Formula; Space group; Method; Result
orthorhombic RuNi₄W; Cmmm; r²SCAN; "first-neighbor distance r(Ni–Ni) 2.47 Å; shortest Ni–Ru bond length 2.56 Å; shortest W–Ni bond length 2.56 Å"
Na3InS3; C2/c; r²SCAN+rVV10; "elastic stiffness C11 43.9 GPa; elastic stiffness C12 21.5 GPa; elastic stiffness C13 19.4 GPa; elastic stiffness C22 56.7 GPa; elastic stiffness C23 27.3 GPa; elastic stiffness C33 37.6 GPa"
CsTlNbCl6; C2/c; r²SCAN+rVV10; "shortest Nb–Cl bond length 2.40 Å; shortest Tl–Cl bond length 3.01 Å; shortest Cs–Cl bond length 3.34 Å"
trigonal Ga₂Tl₂Sb₂O₇; P-3m1; r²SCAN; "calculated minimum vertical gap between the valence and conduction bands 3.34 eV; calculated band gap with SOC 3.19 eV"
hexagonal CuPdBa; P-6m2; r²SCAN; ρλ product along the least favorable axis 44.8 ×10⁻¹⁶ Ω m²
monoclinic Al₃Au₂Sr₂; C2/m; r²SCAN; "Sr-site Vzz -7.43 ×10²¹ V/m²; quadrupole asymmetry parameter for strontium 0.94; size of the Sr NMR quadrupolar coupling CQ 54.8 MHz; highest Sr NQR frequency 8.44 MHz"
monoclinic TiTl₂Te₃O₁₂; C2; r²SCAN; heat of formation -1.44 eV/atom
Ca2YPaSb4; P2/m; r²SCAN+rVV10; "shortest Pa–Sb bond length 3.03 Å; shortest Y–Sb bond length 3.10 Å; shortest Ca–Sb bond length 3.16 Å"
rhombohedral PtNi₂Si₄; R-3m; r²SCAN; "shear modulus of elasticity 74.0 GPa; elastic modulus 195 GPa; Poisson ratio (ν) 0.32; density 7.43 g/cm³; bulk modulus 180 GPa; universal anisotropy index A^U 1.2"
tetragonal MnTa₅; P4/mmm; r²SCAN; "elastic stiffness C11 333 GPa; elastic stiffness C12 159 GPa; elastic stiffness C13 165 GPa; elastic stiffness C33 293 GPa; elastic stiffness C44 84.5 GPa; elastic stiffness C66 73.3 GPa"
Na3Np2HfS6; C2/m; r²SCAN; "Hf-site Vzz -5.19 ×10²¹ V/m²; quadrupole asymmetry parameter for hafnium 0.14; size of the Hf NMR quadrupolar coupling CQ 423 MHz; highest Hf NQR frequency 90.4 MHz"
orthorhombic Hf₃Sc; Imm2; r²SCAN; "unscreened intraband plasma energy 3.21 eV; minimum principal-axis bare plasma energy ħω_p,min 2.67 eV; ħω of the lowest plasmon 8.79 eV; αs (opaque sample) 44 %; fraction of daylight transmitted by a 10-nm-thick film 19 %; hyperbolic spectral bandwidth Δ(ħω) 0.00 eV"
hexagonal SnAgLa₃S₇; P6₃; r²SCAN; "number of electrons in occupied 4d states per Ag atom 9.8; occupied Ag 4d band center relative to the valence band maximum -3.60 eV; number of electrons in occupied 5d states per La atom 1.7; number of electrons in occupied 4f states per La atom 0.2; occupied La 4f band center relative to the valence band maximum -1.37 eV; number of electrons in occupied 5s states per Sn atom 1.1"
Sr2AgAl4Si3; P-4m2; r²SCAN; "absorptive part of the interband relative permittivity at 0.5 eV 64; absorptive part of the interband relative permittivity at 0.75 eV 30; absorptive part of the interband relative permittivity at 1 eV 19; absorptive part of the interband relative permittivity at 1.25 eV 18; absorptive part of the interband relative permittivity at 1.5 eV 24; absorptive part of the interband relative permittivity at 2 eV 19"
SrMgPtZn2; Imm2; r²SCAN; density of states at the Fermi energy 0.41 per eV per atom
orthorhombic Ba₃Pb₂B₃O₉Br; C222₁; r²SCAN; "shear modulus of elasticity 24.4 GPa; elastic modulus 63.3 GPa; Poisson ratio (ν) 0.30; density 5.90 g/cm³; bulk modulus 52.3 GPa; universal anisotropy index A^U 0.14"
orthorhombic MnWSc; Imma; r²SCAN; "Mn-site Vzz -3.93 ×10²¹ V/m²; quadrupole asymmetry parameter for manganese 0.11; size of the Mn NMR quadrupolar coupling CQ 31.4 MHz; highest Mn NQR frequency 9.39 MHz"
orthorhombic CuPd₃La₂; Pmm2; r²SCAN; "abs. cross section per particle volume (small sphere in water, 400–700 nm) 14 μm²/μm³; abs. cross section per particle volume (small sphere in water, 700–1350 nm) 7.2 μm²/μm³"
triclinic TcAgCl₅; P-1; r²SCAN+rVV10; electron band mass 1.50 m0
monoclinic RhInBr₆; C2; r²SCAN+rVV10; heat of formation -0.79 eV/atom
triclinic MgSb₂O₁₀P₂; P1; r²SCAN; "effective hole mass 19° away from the [111] direction 0.90 m0; hole effective mass along [01−1] 3.4 m0; effective hole mass 22° away from the [1−10] direction 8.0 m0"
monoclinic SnIn₄; C2/m; r²SCAN; "unscreened intraband plasma energy 9.23 eV; minimum principal-axis bare plasma energy ħω_p,min 8.70 eV; ħω of the lowest plasmon 11.60 eV; localised surface plasmon Q factor (−ε1/ε2) for 633 nm light 2.2; αs (opaque sample) 11 %; fraction of daylight transmitted by a 10-nm-thick film 13 %"
tetragonal Al₂Zn₅S₈; I-4m2; r²SCAN; "energy above hull (E_hull) 28 meV per atom; E_coh per atom 3.60 eV/atom; density 3.52 g/cm³"
Ca2Pd4Sb3As; P-4m2; r²SCAN; "size of the As NMR quadrupolar coupling CQ 79.3 MHz; highest As NQR frequency 39.6 MHz"
orthorhombic Al₂PdYb; Cmcm; r²SCAN; "number of electrons in occupied 5d states per Yb atom 1.9; DOS-weighted average of E − EF over occupied Yb 5d states -3.25 eV; number of electrons in occupied 4f states per Yb atom 13.7; DOS-weighted average of E − EF over occupied Yb 4f states -0.28 eV; number of electrons in occupied 4d states per Pd atom 9.3; DOS-weighted average of E − EF over occupied Pd 4d states -4.03 eV"
hexagonal Pt₃TeO₈; P6₃mc; r²SCAN; V/N 12.8 Å³ per atom
tetragonal AgPd₁₂Zr₃; P4/mmm; r²SCAN; "reflectivity for light of wavelength 450 nm 62 %; reflectivity for light of wavelength 550 nm 63 %; reflectivity for light of wavelength 633 nm 60 %; reflectivity for light of wavelength 650 nm 59 %"
monoclinic AlLaBaS₄; P2₁/m; r²SCAN+rVV10 shifted to the HSE06 gap; "direct optical absorption onset E_onset at 1 μm⁻¹ 3.51 eV; calculated absorption threshold measured from the band-gap energy 0.90 eV; direct optical absorption onset E_onset at 10 μm⁻¹ 4.08 eV; α_dir(589 nm) 0.00 per μm; maximum theoretical PV efficiency for a 0.5-micrometer-thick absorber (direct absorption only) 1.9 %"
triclinic V₆O₅F₁₉; P1; r²SCAN+U+rVV10; bulk elastic modulus 30 GPa
tetragonal BiIn₈; I4/mmm; r²SCAN; "free-carrier plasma frequency 7.72 eV; Fermi-surface rms average of vF 12.1 ×10⁵ m/s; ρ·λ 10.6 ×10⁻¹⁶ Ω m²; minimum plasma frequency 7.64 eV; ωp,max 7.88 eV; electrical resistivity times electron mean free path (ρ·λ) for transport along the best axis 10.1 ×10⁻¹⁶ Ω m²"
rhombohedral AcSI; R-3m; r²SCAN+rVV10 shifted to the HSE06 gap; "long-wavelength limit of the optical refractive index n∞ 2.11; ε∞ 4.45; 589 nm refractive index 2.18; long-wavelength Δn 0.038; Δn at 589 nm 0.044; Abbe number (νd) 22"
cubic Fe₂Ca₃Ge₃O₁₂; Ia-3d; r²SCAN+U; "band gap pressure coefficient 7.9 meV/GPa; calculated dE_g/d ln V -1.11 eV; calculated dE_g^dir/d ln V -0.99 eV; volume dependence of the magnetic moment, ∂ln m/∂ln V 0.00; bulk modulus 141 GPa"